Ag2CdSe4 [I4_1/a, tetragonal] by DFT (r2SCAN) (remark: doubtful: the cell's symmetry or starting geometry may have kept it from a lower structure) => minimum optical phonon frequency ω_min at the Γ point (imaginary modes negative) 26.95 cm^-1
BNi3 [R-3c, rhombohedral], using the Ni3C cell parameters by DFT (r2SCAN) => mean NN distance 1.899 Å, mean bond length between the B site and its 6 nearest neighbours 1.899 Å
S2Sb2Se [R-3m, rhombohedral], biaxial ε_∥ = -1.5%, (0001) plane by PET-MAD-S 1.6+D3(BJ) (machine-learned potential) (remark: without LO-TO splitting) => top zone-centre optical mode 293 cm^-1
AsC2SnTa4 [P-6m2, hexagonal] by DFT (r2SCAN) => mean atomic volume 15 Å3/atom
ordered Mg0.25Zn0.75S0.5Te0.5 [Pm, monoclinic] by DFT (PBEsol) => reciprocal of the direction-averaged inverse hole effective mass 0.293 m₀, Voigt–Reuss–Hill shear modulus 21.77 GPa, VRH-averaged elastic modulus E 57.67 GPa, Poisson's ratio ν_H in the Hill approximation 0.325, longitudinal acoustic velocity (polycrystalline average) 4.257 km/s
CsHgLiSe2 [I-4m2, tetragonal] by PET-OMat-S+D3(BJ) (machine-learned potential) (remark: without LO-TO splitting) => top zone-centre optical mode 271 cm^-1
Pd2ScSi2 [I4/mmm, tetragonal] by DFT-LDA (remark: doubtful: it includes the strain energy of another functional's geometry) => enthalpy of formation -0.9 eV per atom
Al2O6Sr3 [I4/mmm, tetragonal], biaxial ε_∥ = -0.8%, (001) plane by DFT (PBEsol) => mean atomic volume 13 Å3/atom